Calculated properties

silicon-I, vacancy (V_Si), charge +1, spin 1/2, about D2d symmetry, nucleus: Si with 4 Si at 2.34 to 2.39 Å, 2.35 Å from the atom with the most spin, mean of 8 alike by r²SCAN on HSE06 geometries (remark: the ground state is unsure; may not be the lowest state of this charge; not fully relaxed; not the lowest state that a search found) -> net spin on the atom (in its Voronoi cell) 0.019 electrons
monoclinic hafnium oxide (space group P2₁/c), carbon–carbon defect pair (C_O–C_O), charge +1, spin 1/2, on the O site with 3 Hf at a mean 2.08 Å and the O site with 3 Hf at a mean 2.08 Å, about C1 symmetry, nucleus: C with 1 C at 1.30 Å and 3 Hf at 2.22 to 2.67 Å, part of the defect, 1.3 Å from the atom with the most spin by r²SCAN on HSE06 geometries -> net spin on the atom (in its Voronoi cell) 0.257 electrons